Pd5GaTe [P4/mmm] / DFT-r2SCAN / color coordinate L* 84 / CIE 1976 a* coordinate 3 / b* (CIELAB color) 5 / CIELAB chroma C* 5
Fe₃Mn₂V₄ [P3̄m1] / DFT-r2SCAN / color coordinate L* 76 / CIE 1976 a* coordinate 2 / b* (CIELAB color) -1 / CIELAB chroma C* 2
Sn₃Cu₂Ca₃ [Cmcm] / DFT-r2SCAN / color coordinate L* 78 / CIE 1976 a* coordinate -2 / b* (CIELAB color) 2 / CIELAB chroma C* 3
AlAu₂Mg [P6₃/mmc] / DFT-r2SCAN / color coordinate L* 84 / CIE 1976 a* coordinate -2 / b* (CIELAB color) -1 / CIELAB chroma C* 2
Ni₂CaSi₂ [I4/mmm] / DFT-r2SCAN / color coordinate L* 72 / CIE 1976 a* coordinate 5 / b* (CIELAB color) 7 / CIELAB chroma C* 8
PtCo₂Fe [I4̄m2] / DFT-r2SCAN / color coordinate L* 82 / CIE 1976 a* coordinate 1 / b* (CIELAB color) 1 / CIELAB chroma C* 1
PtY₂Se [Cmcm] / DFT-r2SCAN / color coordinate L* 65 / CIE 1976 a* coordinate -3 / b* (CIELAB color) -2 / CIELAB chroma C* 4
AgMg₃ [P6₃/mmc] / DFT-r2SCAN / color coordinate L* 91 / CIE 1976 a* coordinate 2 / b* (CIELAB color) -3 / CIELAB chroma C* 4
Sc₆SiSe₅ [C2/m] / DFT-r2SCAN / color coordinate L* 58 / CIE 1976 a* coordinate -7 / b* (CIELAB color) -4 / CIELAB chroma C* 8
Zn₂PdLa [Cmcm] / DFT-r2SCAN / color coordinate L* 81 / CIE 1976 a* coordinate -2 / b* (CIELAB color) 4 / CIELAB chroma C* 4
HfRu6Ga5 [Cmmm] / DFT-r2SCAN / color coordinate L* 69 / CIE 1976 a* coordinate -4 / b* (CIELAB color) -4 / CIELAB chroma C* 6
Al₄ZnZr₅ [P4/mmm] / DFT-r2SCAN / color coordinate L* 75 / CIE 1976 a* coordinate 3 / b* (CIELAB color) -1 / CIELAB chroma C* 3
Sc5Mg4Hf [P4/mmm] / DFT-r2SCAN / color coordinate L* 79 / CIE 1976 a* coordinate 2 / b* (CIELAB color) 2 / CIELAB chroma C* 3
In₂ZnMg₄Sr [R3̄m] / DFT-r2SCAN / color coordinate L* 90 / CIE 1976 a* coordinate -1 / b* (CIELAB color) -2 / CIELAB chroma C* 2
Rh7Ir2 [P-31m] / DFT-r2SCAN / color coordinate L* 92 / CIE 1976 a* coordinate -1 / b* (CIELAB color) 3 / CIELAB chroma C* 3
Al₄AuPtBa₂ [Amm2] / DFT-r2SCAN / color coordinate L* 73 / CIE 1976 a* coordinate 4 / b* (CIELAB color) 7 / CIELAB chroma C* 8
Zr2Ni6Cu [C2/m] / DFT-r2SCAN / color coordinate L* 81 / CIE 1976 a* coordinate 3 / b* (CIELAB color) 3 / CIELAB chroma C* 4
Al₃La₃Ge₂ [Cmcm] / DFT-r2SCAN / color coordinate L* 74 / CIE 1976 a* coordinate 2 / b* (CIELAB color) 0.00 / CIELAB chroma C* 2
GaNi₃La₃ [Cmcm] / DFT-r2SCAN / color coordinate L* 80 / CIE 1976 a* coordinate 1 / b* (CIELAB color) 0.00 / CIELAB chroma C* 1
Tl₆LaCa₅ [Cmmm] / DFT-r2SCAN / color coordinate L* 81 / CIE 1976 a* coordinate 4 / b* (CIELAB color) 1 / CIELAB chroma C* 4
ZnRhSr₃ [Pmmn] / DFT-r2SCAN / color coordinate L* 77 / CIE 1976 a* coordinate -2 / b* (CIELAB color) -3 / CIELAB chroma C* 4
Ag3ZrF8 [Pm-3m] / DFT-r2SCAN / color coordinate L* 33 / CIE 1976 a* coordinate -1 / b* (CIELAB color) -6 / CIELAB chroma C* 6
RuNiSi [Pnma] / DFT-r2SCAN / color coordinate L* 77 / CIE 1976 a* coordinate -3 / b* (CIELAB color) 3 / CIELAB chroma C* 5
Heusler LuPd2In [Fm-3m] / DFT-r2SCAN / color coordinate L* 81 / CIE 1976 a* coordinate 2 / b* (CIELAB color) 34 / CIELAB chroma C* 34
AlZn₂Ni₃ [P3̄m1] / DFT-r2SCAN / color coordinate L* 78 / CIE 1976 a* coordinate -2 / b* (CIELAB color) 12 / CIELAB chroma C* 13
PtTi₂Ge₂ [C2/m] / DFT-r2SCAN / color coordinate L* 77 / CIE 1976 a* coordinate 1 / b* (CIELAB color) 3 / CIELAB chroma C* 3
HfIrSn [P-62m] / DFT-r2SCAN / color coordinate L* 75 / CIE 1976 a* coordinate -1 / b* (CIELAB color) 0.00 / CIELAB chroma C* 1
PtRu₅Sc₆ [Cmmm] / DFT-r2SCAN / color coordinate L* 70 / CIE 1976 a* coordinate -2 / b* (CIELAB color) 3 / CIELAB chroma C* 3
GaV₄C₂As [P6̄m2] / DFT-r2SCAN / color coordinate L* 79 / CIE 1976 a* coordinate -4 / b* (CIELAB color) 8 / CIELAB chroma C* 9
IrLu₂Li [Fm3̄m] / DFT-r2SCAN / color coordinate L* 67 / CIE 1976 a* coordinate 0.00 / b* (CIELAB color) 0.00 / CIELAB chroma C* 0.00
Ti₄GeSi₃ [P2₁/m] / DFT-r2SCAN / color coordinate L* 75 / CIE 1976 a* coordinate 1 / b* (CIELAB color) 5 / CIELAB chroma C* 5
Sc₈CTe₃S₃ [R3̄m] / DFT-r2SCAN / color coordinate L* 63 / CIE 1976 a* coordinate 6 / b* (CIELAB color) 2 / CIELAB chroma C* 6